First-principles data

crystal, case, method, remark, result
corundum (Al2O3), "copper at the aluminum position (Cu_Al), charge state 0, total spin 1, approximate point group C3", r²SCAN on HSE06 geometries, -, net spin magnetization summed over all Al sites 0.00 electrons; net spin magnetization summed over all Cu sites 1.02 electrons; net spin magnetization summed over all O sites 0.98 electrons
AlN, "carbon at the aluminum position (C_Al), charge state +2, total spin 1/2, point group approx. Cs", DD-PBE0 on HSE06 geometries, -, net spin magnetization summed over all Al sites 0.01 electrons; net spin magnetization summed over all C sites 0.00 electrons; net spin magnetization summed over all N sites 0.98 electrons
m-HfO2, "complex of aluminum at the hafnium position and an oxygen vacancy defect (Al_Hf–Vac_O), q = +2, S = 1/2, 3-fold coordinated O site with a mean Hf–O distance of 2.08 Å, approximate C1 symmetry", PBEsol on HSE06 geometries, -, net spin magnetization summed over all Al sites -0.01 electrons; net spin magnetization summed over all Hf sites -0.01 electrons; net spin magnetization summed over all O sites 1.02 electrons
α-quartz SiO2, "aluminum at the silicon position (Al_Si), charge state +1, total spin 1, approximate point group C2", r²SCAN on HSE06 geometries, "HSE06, which gave the structure, may spread the hole too far", net spin magnetization summed over all Al sites -0.02 electrons; net spin magnetization summed over all O sites 2.07 electrons; net spin magnetization summed over all Si sites -0.05 electrons